formula  space group  theory  result
RbAuSe2S  C2/c, No. 15  r2SCAN+rVV10  electron effective mass at 21° from the normal to the bc plane 0.75 m0; effective mass mn* for electrons 12° away from [10−1] 1.1 m0; me* along b 1.8 m0
scandium gallium germanide ScGaGe2  I4/mmm, No. 139  r2SCAN  ħω_p (intraband, unscreened) 6.27 eV; lowest bare plasma energy over all polarisations 5.30 eV; ħω of the lowest plasmon 15.53 eV; plasmonic quality factor −ε1/ε2 at 633 nm 0.29; solar energy absorption of an opaque layer 28 %; VLT (10 nm film) 9 %
Hf-Ti-Nb compound HfTi2Nb  P21/m, No. 11  r2SCAN  enthalpy of formation 0.08 eV per atom
magnesium manganese tantalum oxide Mg2Mn2Ta2O9  P-3c1, No. 165  r2SCAN+U  magnitude of the spin contribution to the manganese magnetic moment in the presence of SOC 4.20 Bohr magnetons
Fr3Am(PO4)2  P-3m1  r2SCAN  in-plane electron effective mass m*ab 34 m0
zinc beryllium sulfide Zn3BeS4  P-43m, No. 215  r2SCAN  elastic constant C11 119 GPa; elastic constant C12 64.9 GPa; elastic constant C44 56.1 GPa
Mg3AgBi  P21/m  r2SCAN  mean Mg Bader volume 8.7 Å^3; mean Ag Bader volume 35.8 Å^3; mean Bi Bader volume 55.4 Å^3
niobium iron boride NbFe3B2  Cmmm, No. 65  r2SCAN  L* 79; color coordinate a* 0.00; CIELAB yellow-blue coordinate b* 5; C* (CIELAB color) 5
Li5TlO4  P42/nmc  r2SCAN  energy spacing of the two uppermost valence bands 0.00 eV
Na2Cu2US4  C2/m  HSE06  calculated energy band gap 2.05 eV
chromium nickel phosphide CrNiP  P-62m, No. 189  r2SCAN  optical dielectric constant (real part, 633 nm) 3.6; imaginary part of the relative permittivity at 633 nm 18
Mg-Ag-Sn compound Mg2Ag9Sn  P4/mmm, No. 123  r2SCAN  mean Mg Bader volume 6.2 Å^3; mean Ag Bader volume 20.2 Å^3; mean Sn Bader volume 20.6 Å^3
C11H11NO6  P-1, No. 2  r2SCAN+rVV10  distance to the convex hull 160 meV/atom; E_coh per atom 5.07 eV per atom; ρ 1.62 g/cm³
Li2CoSi2O6  Fdd2, No. 43  r2SCAN+U  electron effective mass along a 10 m0; effective electron mass in the c direction 46 m0
lead plutonium chloride Pb2PuCl8  C2/m, No. 12  r2SCAN+rVV10  Cl 3p orbital occupancy per atom 5.4; chlorine 3p band centre (filled states only, valence band top at zero) -1.78 eV
Ba-Ca-In-Al compound Ba4CaInAl5  P-6m2, No. 187  r2SCAN  unscreened plasma frequency 2.46 eV; RMS Fermi velocity 3.57 ×10⁵ m/s; product of resistivity and mean free path 31.4 ×10⁻¹⁶ Ω m²; minimum plasma frequency 2.42 eV; maximum plasma frequency 2.55 eV; ρλ product along the best axis 30.9 ×10⁻¹⁶ Ω m²
Ca-Ni-Ir compound Ca2Ni2Ir  C2/c, No. 15  r2SCAN  mean Ca Bader volume 13.8 Å^3; mean Ni Bader volume 19.0 Å^3; mean Ir Bader volume 28.8 Å^3
thallium manganese tin bromide TlMnSnBr5  C2/c, No. 15  r2SCAN+U+rVV10 shifted to the HSE06 gap  n∞ 2.08; optical permittivity ε_opt 4.31; real refractive index (589 nm) 2.18; double refraction at long wavelengths 0.033; refractive-index anisotropy at 589 nm 0.029; Abbe's number 13
strontium indium nitride Sr9In4N  I4/m, No. 87  r2SCAN  minimum Sr–N interatomic distance 2.53 Å; minimum Sr–In interatomic distance 3.43 Å
LuVF7  P21/m  r2SCAN+U  minimum V–F interatomic distance 1.75 Å; minimum Lu–F interatomic distance 2.12 Å
zirconium niobium germanide Zr2NbGe2  P4/mbm, No. 127  r2SCAN  interband ε2 at 3 eV 15; interband ε2 at 5 eV 11
Cu-Ga compound Cu11Ga3  Amm2, No. 38  r2SCAN  ħω_p (intraband, unscreened) 7.27 eV; lowest bare plasma energy over all polarisations 6.05 eV; ħω of the lowest plasmon 13.53 eV; plasmonic quality factor −ε1/ε2 at 633 nm 2.6; solar energy absorption of an opaque layer 21 %; VLT (10 nm film) 45 %
La-Cu-Zn compound La8CuZn2  C2/m, No. 12  r2SCAN  La 5d PDOS at EF (states/eV/La atom) 0.98; La 4f PDOS at EF (states/eV/La atom) 0.12; Cu 3d PDOS at EF (states/eV/Cu atom) 0.095; Zn 3d PDOS at EF (states/eV/Zn atom) 0.018
lithium magnesium scandium selenide LiMg2ScSe4  P2/m, No. 10  r2SCAN  avg. Bader charge (Li) 0.90 e; avg. Bader charge (Mg) 1.69 e; avg. Bader charge (Sc) 1.83 e; avg. Bader charge (Se) -1.53 e